First-principles data

Compound; Case; Functional; Remark; Surface-modification-induced change in vacuum level relative to the electrostatic potential at the slab center [eV]
AlN(10-10), with one F on each top Al and one H on each top N, after replacing 1.1 N per nm² by 3 F each; lateral cell area of 0.93 nm²; RPBE//r²SCAN+rVV10; a rebuilt layer, which a real surface needn't reach; 0.36
a rearranged form of amorphous HfO2 with F, after adsorbing 3.3 HF per nm²; 1.20 nm² cell; RPBE//r²SCAN+rVV10; "a rebuilt layer, which a real surface needn't reach; one patch of a glass that a learned potential made"; -0.42
α-cristobalite SiO₂(101) carrying 4.9 Q3 silanols per nm², with 1.2 OH per nm² exchanged for F; lateral cell area of 1.63 nm²; r²SCAN+rVV10; -; 0.15
H-capped Si(100)-(2×1) dimer surface, one H per dimer atom, after F substitution of 3.4 H per square nanometre; lateral cell area of 1.18 nm²; RPBE//r²SCAN+rVV10; r2SCAN+rVV10 missed its lab check on level shifts; 0.73
β-Si₃N₄(0001) precovered with 6.0 F/nm² and 6.0 NH/nm², with 0.7 N/nm² each then replaced by 3 F; lateral cell area of 1.50 nm²; r²SCAN+rVV10; a rebuilt layer, which a real surface needn't reach; 0.22
hydroxylated α-Al2O3(0001), with 15.3 bridging OH per nm², after adsorbing 2.9 HCl per nm²; 1.37 nm² cell; RPBE//r²SCAN+rVV10; -; 2.61
HBr-adsorbed a-InGaZnO₄ (12.0 HBr/nm², initially bare surface); lateral cell area of 1.16 nm²; rev-vdW-DF2//r²SCAN+rVV10; "a rebuilt layer, which a real surface needn't reach; one patch of a glass that a learned potential made"; 1.10
initially clean w-ZnO(101̄0) after exchanging 1.5 O per nm² for 2 Br each; lateral cell area of 1.34 nm²; r²SCAN+rVV10; -; 0.47
initially adsorbate-free β-Ga₂O₃(010) surface in a rearranged configuration, carrying adsorbed H at 2.9/nm²; lateral cell area of 1.37 nm²; RPBE//r²SCAN+rVV10; a rebuilt layer, which a real surface needn't reach; -0.83